LaZrNbO6 (space group P-31c)
functional: DFT (PBEsol)
elastic constant C33: 144.9 GPa
elastic constant C44: 54.22 GPa
Poisson's ratio (Hill average): 0.327
longitudinal speed of sound in a polycrystal: 6.224 km/s
transverse speed of sound in a polycrystal: 3.156 km/s
elastic Debye temperature: 435.3 K

RuCo4Al5 (space group P4/mmm)
functional: r2SCAN meta-GGA
elastic constant C33: 362.4 GPa
elastic constant C44: 152.1 GPa
Poisson's ratio (Hill average): 0.224
longitudinal speed of sound in a polycrystal: 7.555 km/s
transverse speed of sound in a polycrystal: 4.506 km/s
elastic Debye temperature: 654.0 K